First-principles data

We ran PBEsol on B₅N₂P₃ (Imm2) and found that its formation enthalpy is -0.43 eV atom⁻¹.

We ran revPBE on Sn₂Si₃C₄Ge (R3m) (remark: doubtful: it includes the strain energy of another functional's geometry) and found that its formation enthalpy is 0.46 eV atom⁻¹.

When HfSi₅C₆ (P3m1) is calculated with PBEsol, the formation enthalpy is -0.16 eV atom⁻¹.

We ran PBEsol on TiSnSrBaO₆ (Pmmm) and found that its formation enthalpy is -2.77 eV atom⁻¹.

When InBN₂ (P3m1) is calculated with LDA, the formation enthalpy is -0.16 eV atom⁻¹.

We ran SevenNet-l3i5 (machine-learned potential) on HgGa₂S₄ (mercury gallium sulfide) (P1) and found that its formation enthalpy is -0.51 eV atom⁻¹.

We ran LDA on ZrMnSi₂ (zirconium manganese silicide) (Pmn2₁) (remark: doubtful: it includes the strain energy of another functional's geometry) and found that its formation enthalpy is -0.62 eV atom⁻¹.

When Fe₆InGe₆ (iron indium germanide) (P6/mmm) is calculated with PBE, the formation enthalpy is -0.01 eV atom⁻¹.

When SnGeSeTe (R3m) is calculated with LDA, the formation enthalpy is -0.22 eV atom⁻¹.

When HfSnO₄ (hafnium tin oxide) (R3̄m) is calculated with r2SCAN (remark: doubtful: it includes the strain energy of another functional's geometry), the formation enthalpy is -2.76 eV atom⁻¹.

When MnHgSe₂ (manganese mercury selenide) (R3m) is calculated with PBEsol (remark: not the ground state; doubtful: it includes the strain energy of another functional's geometry), the formation enthalpy is -0.19 eV atom⁻¹.

When Pt₄GeSi (P6̄m2) is calculated with r²SCAN+rVV10, the formation enthalpy is -0.31 eV atom⁻¹.

We ran vdW-DF2 on C15 Pt₂Ca and found that its formation enthalpy is -1.12 eV atom⁻¹.

We ran optB88-vdW on GeNbCSn (Pmm2) and found that its formation enthalpy is 0.52 eV atom⁻¹.

When Sn₄SeS₃ (Pm3̄m) is calculated with r2SCAN (remark: doubtful: it includes the strain energy of another functional's geometry), the formation enthalpy is -0.38 eV atom⁻¹.

We ran PBE on SiNiGe (P6₃/mmc) (remark: doubtful: it includes the strain energy of another functional's geometry) and found that its formation enthalpy is 0.36 eV atom⁻¹.